DFT results

## NH₂ on ethylbenzene-modified Mo(110) (1.7 ethylbenzene molecules nm⁻²), 1.75 nm² cell, PhEt: ethylbenzene
rev-vdW-DF2 results
remark: the search may have missed a lower arrangement of the layer
shortest bond from adsorbate N to surface Mo: 2.18 Å
N-H bond length within the adsorbate: 1.02 Å

## NH₂ on bare beta-Mo₂N(001), coverage 0.69 × 10¹⁴ cm⁻², molecular state
RPBE results
remark: the surface is metastable, as it has a lower form
shortest bond from adsorbate N to surface Mo: 2.22 Å